Simulation summary

compound	case	functional	remark	Ba segregation energy relative to the film center, negative if favourable [eV per Ba]
free-standing rock-salt (Fm-3m) MgO(100) slab with 7 cation layers	3×3 cell, bare, doped with 1 Ba for Mg per 79 Å² cell, dopants in the second cation layer	r2SCAN on r2SCAN+rVV10 geometries	the same calculation in r2SCAN+rVV10 missed its lab check	-0.483